Ca4Zr3Sb2F30 (C2/m, #12) | PBE0 | net spin moment: 0.00 Bohr magnetons per atom